According to HSE, a neutral In vacancy defect in Ti₄ZnInN₂ [P-6m2] (pure-element reservoirs, 32-atom supercell) (remark: doubtful: it includes the strain energy of another functional's geometry) has a formation enthalpy of 2.14 eV.
According to r²SCAN, K3N [P63/mcm] has a DOS near EF (about ±0.4 eV) of 0.823 states/eV per atom.
According to TPSS, NaF₃ [R-3m] (remark: doubtful: it includes the strain energy of another functional's geometry) has a formation energy of -1.39 eV atom⁻¹.
At the GGA-PBEsol level, a F dopant on an O site (site 4 of 6) in ZrW₂O₈ [Pmn2₁] (on 1 of 32 sublattice sites) shows a cell spin magnetic moment of 1 μ_B and a highest spin magnetic moment among all atomic sites of 0.221 μ_B.
At the LDA level, MgCdHg₄S₆ [Cm] shows an atomic volume of 24.3 Å^3/atom.
According to GGA-PBEsol, La₆Ru₂Zn [C2/m] has a DOS near EF (about ±0.4 eV) of 0.980 states/eV per atom.
According to BLYP, a neutral La vacancy defect in RbK₂LaBr₆ [R3] (40-atom supercell) has a cell spin magnetic moment of 3 μ_B and a highest spin magnetic moment among all atomic sites of 0.484 μ_B.
At the r²SCAN level, a S dopant on a P site in AgIn₃P₂Te₂ [P-4m2] (on 1 of 8 sublattice sites) shows an a of 4.354 Å, a c-axis lattice parameter of 12.64 Å, an average of the 4 shortest interatomic distances from the doping site of 2.666 Å and a relative change in mean atomic volume of 1.030 %.